- subsurface P interstitial at the Ir(211) stepped surface, P: 1.4 at./nm², strongest-binding site 2.15–4.3 Å deep: rev-vdW-DF2 (remark: metastable, as a structure with a displaced host atom lies over 1 eV lower) ν_min(P) (lowest of 3 modes, fixed host) 450 cm^-1, median of the three phosphorus vibration frequencies in the rigid-lattice approximation 487 cm^-1, highest of the three vibrational frequencies of P (host atoms fixed) 509 cm^-1